First-principles data

## Ga2GeO5 in #58, phosphorus at the oxygen position (P_O) (site 2 of 4), 1 out of 20
DFT-r2SCAN results
net spin moment of the cell: 1 μB
largest spin moment on one atom: 0.415 μB

## Co2AgS4 in #141, boron at the sulfur position (B_S), 1 out of 16
DFT-r2SCAN results
substitution energy: 2.44 eV

## MgYAl in P-62m, (10-10) surface, 12.6 Å film
r2SCAN+SOC results
density of states within about 0.2 eV of the Fermi level: 0.689 states/eV per atom

## MgGa in #187, indium at the gallium position (In_Ga), 1 out of 18
DFT-PBEsol results
remark: doubtful
density of states within about 0.4 eV of the Fermi level: 0.352 states/eV per atom

## Ti2GeO6 in #15, (010) surface, t_film = 12.3 Å
SG4 results
remark: doubtful: it includes the strain energy of another functional's geometry
surface energy: 1.42 J/m2

## Ag4CuZn5 in P4/mmm, (110) surface, 8.3 Å film
DFT-r2SCAN results
remark: doubtful
density of states within about 0.2 eV of the Fermi level: 0.207 states/eV per atom

## Ba3MgAg2 in #123
DFT-PBEsol results
energy of formation: -0.14 eV/atom

## K4SnO4 in P-1, Ca substituting for K (site 4 of 4), 1 in 16
DFT-r2SCAN results
lattice constant a: 6.601 Å
lattice constant b: 6.463 Å
lattice constant c: 9.677 Å
mean distance from the doped site to its 5 nearest neighbours: 2.396 Å
change in volume per atom: -1.520 %

## Al4CN2O in #121, neutral carbon-on-nitrogen antisite (C_N), supercell of 40 atoms
DFT-PBEsol results
net spin moment of the cell: 1 μB
largest spin moment on one atom: 0.271 μB

## ZrSn3SSe7 in #1, neutral selenium-on-tin antisite (Se_Sn) (site 1 of 3), 24-atom supercell, elemental reference states
N12 results
remark: doubtful: it includes the strain energy of another functional's geometry
defect formation energy: 1.68 eV

## Nb2CrFe3 in #194, scandium at the niobium position (Sc_Nb), 1 out of 12
DFT-r2SCAN results
remark: doubtful
substitution energy: -0.04 eV

## Si5CGe4 in #82
DFT-HSE06 results
calculated band gap: 1.19 eV

## LaAg5 in F-43m, neutral La vacancy, 24-atom cell
r2SCAN+SOC results
density of states within about 0.4 eV of the Fermi level: 0.469 states/eV per atom

## HgIn4As4Se in R3m, (11-20) surface, 8.6 Å film
AM05 results
electron affinity: 3.99 eV

## Pb4SSe2Te in #123, (110) surface, t_film = 9.2 Å
HISS+SOC results
ionization energy: 4.66 eV

## Sc4RhZnGa2 in #166, neutral gallium-on-zinc antisite (Ga_Zn), 32-atom supercell, elemental reference states
DFT-HSE06 results
remark: doubtful: it includes the strain energy of another functional's geometry
defect formation energy: -0.31 eV